Computed values

C(CC)CHCHCHCHCH ring adsorbed on Mo(111) by rev-vdW-DF2 -> net atoms-in-molecules (AIM) charge of the adsorbate -1.81 e, ΔΦ (after minus before adsorption) at one adsorbate per 1.2 nm² -0.37 eV, highest unscaled harmonic adsorbate frequency ω_max 3085 cm-1
V_In–2H complex near the interface of a-Al₂O₃ on a-In₃GaZn₂O₈, in the amorphous In₃GaZn₂O₈, 2.3 Å away from interface 1 by HSE06 (remark: one site in one model) -> net spin moment, q = +1 0.00 Bohr magnetons
the gas-phase dissociative electron attachment e⁻ + WO(NMe2) → W(NMe2)⁻ + O by B2GP-PLYP-D3(BJ)//ωB97X-D3(BJ) (remark: not checked against measurements) -> thermochemical onset at 0 K 7.19 eV
water-induced Si–O bond scission in aqueous Si(OH)₃-OSi(OH)₃ (a molecular model of SiO₂), pure water, 2 explicit water molecules added, via the associative pathway by ωB97M-V/SMD//B3LYP-D4 (remark: this method missed its lab check; the change with temperature is unreliable) -> Gibbs energy of activation at 80 °C taken as the largest increase from the reactants or any preceding minimum 100.2 kJ mol⁻¹, log10 of the reaction rate per bond in 1/s from the Eyring equation for pure water at 80 °C -2.0, Gibbs energy of activation at 160 °C taken as the largest increase from the reactants or any preceding minimum 117.5 kJ mol⁻¹, log10 of the reaction rate per bond in 1/s from the Eyring equation for pure water at 160 °C -1.2
OH-terminated amorphous Al₂O₃ (7.2 OH nm⁻²), reaction [C3H4F3S]* + MoCl5 → Cl* + [C3H4F3S]MoCl4 at a full inhibitor layer of CF3C2H4SH (bound by CF3C2H4SH + OH* → C3H4SF3* + H2O; 2.7 per nm²), 1.11 nm² surface unit cell, gas-phase pressure of 10 Pa by transition-state theory on optB88-vdW//r2SCAN+rVV10 (remark: not checked against measurements; no saddle was found; one patch of a glass that a learned potential made; the products lie above the transition state; the slab has a lower form; with estimated vibrations) -> common logarithm of the net per-site reaction rate in s⁻¹ at 250 °C, competition from other reactions ignored 4.1, common logarithm of the net per-site reaction rate in s⁻¹ at 400 °C, competition from other reactions ignored 4.1, common logarithm of the net per-site reaction rate in s⁻¹ at 550 °C, competition from other reactions ignored 4.0
gaseous Si(OMe)4 by PBE0-D3(BJ) -> molecular dipole moment 0.00 D, highest occupied molecular orbital (HOMO) energy -8.13 eV, calculated ΔE_HOMO-LUMO 7.99 eV, E_ZPVE 451.4 kJ mol⁻¹, standard molar entropy at 298 K 476 J/(mol K), strongest IR band position (harmonic) 1152 cm-1
oxygen vacancy in amorphous In–Ga–O (In:Ga = 1:2), average over sites by HSE06 + transition-state theory with r2SCAN prefactors (remark: a learned potential made the glass; not checked against measurements) -> log10 of the vacancy hop rate (s⁻¹), lowest-barrier hop, charge state +2, 100 °C 3.3, log10 of the vacancy hop rate (s⁻¹), lowest-barrier hop, charge state +2, 250 °C 6.0, log10 of the vacancy hop rate (s⁻¹), lowest-barrier hop, charge state +2, 400 °C 7.6
bare W(100), one impact of a neutral 15 eV He atom, incident along the normal, on a line that passes 1.36 Å from W at the top and 1.23 Å from W 1.5 Å below the top, slab at 0 K, depths below the host's highest atom, negative above it by r2SCAN molecular dynamics (remark: one trajectory, not a mean) -> ΔE_pot(t = 16.3 fs) 8.44 eV, ΔE_pot(t = 17.7 fs) 11.42 eV, ΔE_pot(t = 27.6 fs) 7.30 eV, ΔE_pot(t = 36.8 fs) 1.66 eV, ΔE_pot(t = 42.1 fs) 0.76 eV, ΔE_pot(t = 49.8 fs) 0.79 eV
reaction SiCl2OC(CH3)(CHC(CH3)(O))* → SiClOC(CH3)(CHC(CH3)(O))* + Cl* on Ni/Si-terminated NiSi(010) (axes b < a < c) by rev-vdW-DF2 (remark: not checked against measurements) -> ΔE_r (each adsorbed species calculated separately) -0.79 eV
InGaZnO₄ quenched into the amorphous state at 270 K ps⁻¹, Ga atom (bonded to 4 O; 2.34 Å from the defect) at interstitial H (charge -1; as a hydroxyl; nearest metals Ga at 2.3 Å, Ga at 2.8 Å, In at 3.3 Å, In at 3.3 Å and In at 3.6 Å) by HSE06 on r2SCAN geometries (remark: such values missed their lab check; a learned potential made the glass; metals trap two of the electrons, and in HSE06 such forms are almost never as stable as charge +1) -> ⁷¹Ga quadrupolar coupling constant C_Q 15.1 MHz
gaseous TaH3⁻, quartet, anion of: tantalum trihydride by ωB97X-D3(BJ) -> center–ligand internuclear distance R(Ta–H) 1.860 Å, H–Ta–H interatomic angle 113 deg
(0001)-oriented wurtzite Al₀.₆₇Sc₀.₃₃N between shorted (111)-oriented platinum electrodes, 8 cation planes thick, ordered alloy with zigzag chains of the rarer cation, fcc Pt strained to fit the film, abrupt single-domain model, with 1/3 N removed for each outermost cation at its top interface, at the top electrode by TASK on r2SCAN+rVV10 geometries (remark: the same calculation in r2SCAN+rVV10 missed its lab check; includes any change in the interface's bonding) -> change in the interfacial barrier E_C − E_F on ferroelectric switching (P away from minus toward the electrode) 1.45 eV